Simulation summary

Hf5Ru6Sn in Immm by r²SCAN => lattice constant a 4.555 Å, unit-cell edge length b 6.452 Å, lattice constant c 13.69 Å, ρ 13.35 g/cc, ⟨d_NN⟩ 2.775 Å, minimum distance between any two atoms 2.771 Å
Au-Cu-Zn compound AuCu3Zn4 in No. 123 by r²SCAN => lattice constant a 3.892 Å, lattice constant c 7.017 Å
YMnNi4 in F-43m, Zr substituting for Y, 1 in 4 by r²SCAN => lattice constant a 6.853 Å, mean dopant–neighbour distance over the 16 closest atoms 2.833 Å, volume change per atom -1.528 %
Cr2B, (010) film, about 7 Å thick by GGA-PBEsol => lattice constant a 4.172 Å, unit-cell edge length b 7.518 Å, ⟨d_NN⟩ 2.073 Å, height difference Δz between the highest and lowest atoms 6.276 Å